Calculated properties

## W(CO)6 adsorbed on bare α-quartz SiO2(0001), closed by siloxane bridges, coverage 0.70 per nm², intact
ωB97M-V//r²SCAN+rVV10 results
remark: not checked against measurements
E$_{ads}$ (negative for stable adsorption): -0.40 eV